Simulation summary

ZrZnInAl [Pmmm] by DFT-PBEsol => bulk modulus 105 GPa
MgScNO [P4/mmm] by DFT (LDA) => calculated band gap 0.70 eV
D019 Ni3In, biaxially strained by +3% in the (11-20) plane by DFT-PBEsol => volume 12.9 Å³ per atom
Mo2Ru3Ni [P3m1], shear strain of +1.5% between the [11-20] and [1-100] directions by DFT-r2SCAN => density of states within about 0.2 eV of the Fermi level 1.015 states/eV per atom, energy relative to the unstrained cell 0.795 meV/atom, shear stress 1.279 GPa